Within r²SCAN+rVV10, P4/nmm LaOBr(001) on P42/mnm IrO2(110) (remark: an idealized interface; this method failed its lab check) is found to have a static (relaxed-ion) inverse interfacial capacitance of 1.4 m²/F and an additional equivalent oxide thickness (EOT) including ionic relaxation of 0.5 Å.
trigonal Mg(OH)₂(0001) on a ML WS₂ substrate was studied in r²SCAN+rVV10 (remark: an idealized interface; this method failed its lab check), where its static (relaxed-ion) inverse interfacial capacitance equals 7.2 m²/F and its additional equivalent oxide thickness (EOT) including ionic relaxation equals 2.5 Å.
monoclinic ScAl₃N₄(010) on a fcc Ag(111) substrate was studied in r²SCAN+rVV10 (remark: an idealized interface; this method failed its lab check), where its static (relaxed-ion) inverse interfacial capacitance equals -1.0 m²/F and its additional equivalent oxide thickness (EOT) including ionic relaxation equals -0.4 Å.
Pnma CaZrO3(100) on Im-3m W(110) was studied in r²SCAN+rVV10 (remark: an idealized interface; this method failed its lab check), where its static (relaxed-ion) inverse interfacial capacitance equals -0.8 m²/F and its additional equivalent oxide thickness (EOT) including ionic relaxation equals -0.3 Å.